Crystal & Space group & Case & Functional & Remark & Quadrupole coupling eQVzz/h of ²⁷Al [MHz] & Net spin on the atom (in its Voronoi cell) [electrons] \\
\hline
α-Al2O3 & R-3c & vacancy of Al next to interstitial H, charge 0, spin 1, about C1 symmetry, nucleus: Al with 6 O at 1.83 to 1.96 Å, 1.87 Å from the atom with the most spin & DD-PBE0 on HSE06 geometries & the ground state is unsure & -2.13 & -0.007 \\
wurtzite aluminium nitride & - & $\mathrm{P_{N}}$ defect, charge +3, spin 1/2, about C1 symmetry, nucleus: Al with 4 N at 1.87 to 2.01 Å, 3.06 Å from the atom with the most spin & PBEsol on HSE06 geometries & a lower, rearranged state exists & 10.3 & 0.008 \\